Simulation summary

At the PBEsol level, diffusion of interstitial gold in argutite (germanium oxide) (path: the lowest for long-range travel along one line, charge +1) (remark: not checked against measurements) shows a migration barrier of 0.21 eV, a migration volume (positive if pressure raises the barrier) of -2.1 Å³, a slope of the migration barrier with tensile biaxial strain in the (001) plane of -15 meV/%, a slope of the migration barrier with tensile strain under uniaxial stress along [100] (minimum over orientations) of -12 meV/% and a slope of the migration barrier with tensile strain under uniaxial stress along [100] (maximum over orientations) of 5 meV/%.

At the r2SCAN on HSE06 geometries level, Ca_Al–Sc_Al in wurtzite aluminium nitride (charge +1, spin 1, about Cs symmetry, nucleus: Al with 4 N at 1.85 to 1.91 Å, 1.91 Å from the atom with the most spin, mean of 2 alike) (remark: the isotropic part lacks core polarization) shows an isotropic ²⁷Al hyperfine coupling a of -13.2 MHz and an axial ²⁷Al hyperfine coupling b (A∥ = a + 2b) of 0.24 MHz.

According to r2SCAN+rVV10, the band of the Hf-O stretch of O bonded to Hf and Zn (mixed with the motion of the slab's own bonds; one mode per cell) at the reacting site after the step Zn-O-H* + Hf(NMe2)4 → Zn-O-Hf(NMe2)3* + HNMe2 (earlier: ZnMe2 binds at O-H and loses Me as CH4, then H2O replaces the grafted group's Me with OH, releasing CH4) on hydroxylated (101) face of α-cristobalite SiO2 with 4.9 OH nm⁻² present as single silanols (1.6 nm² surface cell) (remark: the product may have lower forms; less sure, as it couples to atoms that were held) has a share of the named motion in the band of 75 %.

At the PW6B95-D3(BJ)//ωB97X-D3(BJ) level, the gas-phase protolysis Ta(CH3O)Cl4 + CH3OH → Ta(CH3O)2Cl3 + HCl (remark: the same calculation in ωB97M-V missed its lab check on activation energies) shows an activation enthalpy at 298 K (from separated reactants, singlet path) of -9.2 kJ/mol.

At the ωB97M-V//r2SCAN+rVV10 level, the ligand transfer F* + MoO2Cl2 → Cl* + MoO2FCl, which hands Cl to a top La atom (originally bonded to 9 F) on LaF3(0001) (1.33 nm² cell) (remark: not checked against measurements) shows an adsorption energy before reaction (negative if bound) of -1.42 eV.

At the DD-r2SCAN level, Si_Hf–Y_Hf in hafnium dioxide (Pca2_1, #29) (charge-state-specific ground-state geometry) (remark: the pair may not be bound; not checked against measurements) shows a relaxation volume (charge -3, Fermi level at the valence band top) of 16.5 Å³, a relaxation volume (charge -3, Fermi level at the conduction band bottom) of 11.0 Å³, a slope of the formation energy with tensile biaxial strain in the (001) plane (charge -3, Fermi level at the valence band top) of -394 meV/% and a slope of the formation energy with tensile strain under uniaxial stress along [100] (charge -3, Fermi level at the valence band top) of -70 meV/%.

According to r2SCAN+rVV10 + harmonic transition-state theory on rescaled r2SCAN geometries and vibrations, He migration by the interstitial mechanism in IrSi (Pnma) (on the way He takes a site of Si and pushes that atom out, in the fastest direction, along [010]) (remark: not checked against measurements; the barrier within one plane is at rougher settings; one hop wasn't confirmed by a DFT saddle, so a barrier may be higher; most of the impurity would be trapped at vacancies, so a measured diffusivity would be lower) has a log10 of the diffusivity in m²/s (100 °C) of -20.1, a log10 of the diffusivity in m²/s (400 °C) of -13.7, a log10 of the diffusivity in m²/s (800 °C) of -10.7, an activation energy of diffusion (Arrhenius slope at 400 °C) of 1.07 eV and a log10 of the diffusion prefactor D0 in m²/s (400 °C) of -5.7.

At the PBEsol level, the band of the Al-O stretch of OH bonded to two Al (one mode per cell) at the reacting site after the step O-SiMe3* + AlMe3 → O-AlMe2* + SiMe4 (earlier: SiMe3(NMe2) binds at O-H and loses NMe2 as HNMe2) on hydroxylated α-Al2O3(0001), with 15.3 bridging OH per nm² (1.4 nm² cell) (remark: not checked against measurements; the product may have lower forms; less sure, as it couples to atoms that were held; rough, from few k-points) shows an infrared intensity (per cell, summed over both in-plane directions) of 400 km/mol.

At the HSE06 on r2SCAN geometries level, Sc on Si's site at the C core of the basal 30° Shockley partial in SiC (P63mc) (4H polytype, Burgers vector 1/3⟨1-100⟩, line along ⟨11-20⟩, glide plane (0001), core structure: glide set, with its core atoms paired along the line, one defect per 12.3 Å of line) (remark: not checked against measurements) shows a most stable charge state (at the core, Fermi level at mid-gap) of -1 e, a most stable charge state (in the bulk, Fermi level at mid-gap) of -1 e, a transition level above the bulk valence band (0/-1, at the core) of 1.15 eV and a transition level above the bulk valence band (0/-1, in the bulk) of 0.38 eV.

At the r2SCAN+rVV10//rev-vdW-DF2 level, the reaction Rh(MeCp)(chd)(g) + 12 H2O(g) → Rh(s) + C6H6(g) + 6 CO2(g) + 33/2 H2(g) (chd: 1,3-cyclohexadiene) (remark: this method missed its lab check, putting depositions too far uphill) shows an electronic reaction energy of 6.54 eV, a reaction free energy with each gas at 1 bar (200 °C) of -1.87 eV, a reaction free energy with each gas at 1 bar (300 °C) of -3.01 eV and a reaction free energy with each gas at 1 bar (400 °C) of -4.19 eV.

At the HISS level, H_i near the SiO2/4H-SiC(1-100) interface (on the a-SiO2 side, 5.6 Å from interface 2, bonds to O: 1 at charge +1, 1 at charge -1) (remark: one site in one model; a metastable level in HSE06; the H stays a proton, with its electrons on the stack's own atoms; the same calculation in HSE06 missed its lab check) shows a transition level above valence band of 4H-SiC (+1/0) of 3.23 eV.

According to PBEsol on r2SCAN+rVV10 geometries, a Pbcn ZrO2 (110) slab in vacuum (4 cation layers) (indexing cell 5.0 Å × 5.6 Å × 5.2 Å, H2O uptake of 3 per 39 Å² per side) (remark: the same calculation in r2SCAN+rVV10 missed its lab check; the Pbcn crystal isn't quite a minimum; the bare film is only metastable; it may have no barrier to the lower form; only metastable) has an energy change from the bare film (per H2O taken up, negative if favorable) of -1.395 eV.

At the r2SCAN+rVV10 level, the etch step (*Ge)2(*SiH)Ge• + Cl2(g) → (*Ge)2(*SiH)GeCl + Cl(g) (the dangling bond taking Cl from Cl2) on H-terminated Si0.5Ge0.5(100)-(2×1) with one H per dimer atom (cell area 1.22 nm²) (remark: one random arrangement of the alloy; without the halogen atom's spin-orbit coupling) shows a zero-point correction to the adsorption energy before reaction of 0.01 eV.

At the PBEsol on HSE06 geometries level, P_Si–Si_Hf in zircon-type hafnium orthosilicate (charge 0, spin 1/2, about C1 symmetry, nucleus: O with 1 Si at 1.59 Å and 1 Hf at 2.09 Å, 2.69 Å from the atom with the most spin) shows an isotropic ¹⁷O hyperfine coupling a of -53.2 MHz, an axial ¹⁷O hyperfine coupling b (A∥ = a + 2b) of -5.29 MHz, a quadrupole coupling eQVzz/h of ¹⁷O of -2.36 MHz and a net spin on the atom (in its Voronoi cell) of 0.052 electrons.

According to HSE06//r2SCAN+rVV10, an isolated Ta adatom on the bare GaN(10-10) surface (remark: the same calculation in r2SCAN+rVV10 missed its lab check on barriers; the adatom is metastable, as it's lower once it enters or rearranges the surface; it may sink or react before it hops; assumes that the spin changes freely along the path) has a hopping diffusion barrier in the easiest direction of 1.728 eV and a hopping diffusion barrier in the second easiest direction of 4.262 eV.

At the RPBE on r2SCAN geometries level, the Ni_Ti defect in titanium disilicide (Cmcm, #63) (chemical potentials bounded by the elemental phases or spontaneous vacancy formation, competing compounds not considered) (remark: not checked against measurements) shows a solution energy (Ti-rich, Ni from bulk Ni) of 2.04 eV and a solution energy (Si-rich, Ni from bulk Ni) of 0.66 eV.